Computed values

At the rev-vdW-DF2 level, the band of the bend of OH bonded to B (mixed with the B-O stretch of OH bonded to B; the lower in wavenumber of 2 such; one mode per cell) at the reacting site before the step B-O-H* + HfCl4 → B-O-HfCl3* + HCl (earlier: BCl3 binds at O-H and loses Cl as HCl, then H2O replaces the grafted group's Cl with OH, releasing HCl (twice)) on α-cristobalite SiO2(101) slab bearing 4.9 single silanols (≡Si-OH) per square nanometer of surface (supercell cross-section 1.6 nm²) (remark: not checked against measurements) shows an IR intensity per cell with the field normal to the surface of 14 km/mol.